First-principles data

Within r2SCAN, Ba2SrW2O9 (space group R-3m, no. 166) (shear strain of +1.12% between the [1-100] and [0001] directions) (remark: without LO-TO splitting) is found to have a top optical phonon of 885 cm-1.
FeAsS4 (space group C2/m) was studied in MS-PBEl (remark: not the ground state; doubtful: it includes the strain energy of another functional's geometry), where its energy of formation equals -0.16 eV/atom.
TaV4CN4 (space group P3m1, no. 156) was studied in AM05 (remark: doubtful: it includes the strain energy of another functional's geometry), where its energy of formation equals -1.04 eV/atom.
Ta2CoNi3 (space group R-3m, no. 166) was studied in EAM (force field) (remark: doubtful: the cell and its end members may not have kept one structure), where its energy of mixing from TaCo2 and TaNi2 in the Fd-3m structure equals 0.704 meV/atom.